Simulation summary

We ran rev-vdW-DF2 on the band of the antisymmetric N-C stretch of CH3 bonded to N (mixed with the rock of CH3 bonded to N; one mode per cell) at the reacting site before the step O-H* + O-Hf(C5H5)(NMe2)2* → (O)2Hf(C5H5)(NMe2)* + HNMe2 (earlier: HfCp(NMe2)3 binds at O-H and loses NMe2 as HNMe2) on OH-terminated amorphous SiO2 (4.1 OH nm⁻²) (in-plane cell area of 1.5 nm²) (remark: not checked against measurements; one small patch, and a learned potential made the glass) and found that its IR intensity per cell with the field normal to the surface is 0.8 km/mol.

When the band of the bend of SiH bonded to four Si (2 modes per cell) at the reacting site after the step SiH4(g) → SiH3* + H* (at an adatom and the nearest rest atom (bare Si and bare Si)) on clean Si(111)-2×2 with adatoms (in-plane cell area of 1.5 nm²) is calculated with rev-vdW-DF2 (remark: not checked against measurements; the product may have lower forms), the IR intensity per cell with the field normal to the surface is 0.1 km/mol.

We ran r²SCAN+rVV10 on the band of the symmetric C-H stretch of CH3 bonded to N (one mode per cell) at the reacting site after the step N-H* + SiMe2(NMe2)2 → N-SiMe(NMe2)2* + CH4 on β-Si3N4(0001) with 6.0 NH2/nm² and 6.0 NH/nm² (in-plane cell area of 1.5 nm²) (remark: not checked against measurements; the product may have lower forms) and found that its IR intensity per cell with the field normal to the surface is 38 km/mol.

When the band of the bend of OH bonded to two Al (mixed with the bend of OH bonded to two Al and Hf; the lower in wavenumber of 2 such; 3 modes per cell) at the reacting site after the step O-H* + HfI4 → O-HfI3* + HI on hydroxylated α-Al2O3(0001), with 15.3 bridging OH per nm² (1.4 nm² cell) is calculated with PBEsol (remark: not checked against measurements; the product may have lower forms; rough, from few k-points), the sum of the two in-plane components of the infrared intensity per cell is 600 km/mol.